With PET-OMat-S (machine-learned potential), we obtain for CoGePtSi (space group #4) a V/N of 14.0 Å³/atom.

With PET-OMat-S (machine-learned potential), we obtain for GePb₂ (space group #164) (remark: without LO-TO splitting) a top zone-centre optical mode of 164 cm^-1.

Calculations on Al₂AsP (space group #160) (-2.4% biaxial strain in the (11-20) plane) with PBE0@PBE yield a calculated lowest direct bandgap of 3.423 eV.

Calculations on Cd₂FeGe₂O₇ (space group #113) with PBE+U yield a lattice parameter a of 8.150 angstrom and a length of lattice vector c of 5.136 angstrom.